Task: estimate the RPBE result for P diffusion along the (21-31) twin boundary in hcp Ru (remark: the same calculation in r2SCAN missed its lab check).
Answer: E(substitutional P) − E(most stable P state there) 0.21 eV, relative energy of the substitutional P–vacancy pair on Ru sites, referenced to the most stable P state there 1.32 eV and energy of interstitial or interstitialcy P above the most favourable P configuration there 0.00 eV